HSE06 run on a-Ta2O5, interstitial Fe atom, ⟨…⟩ over sites (remark: this method failed its lab check; a learned potential made the glass) finished: charge-state transition level (3+/2+) referenced to the VBM = 2.05 eV, charge-state transition level (3+/2+) under the CBM = 2.84 eV, charge-state transition level (2+/+) referenced to the VBM = 4.19 eV, charge-state transition level (2+/+) under the CBM = 0.70 eV, charge-state transition level (+/0) referenced to the VBM = 4.66 eV, charge-state transition level (+/0) under the CBM = 0.22 eV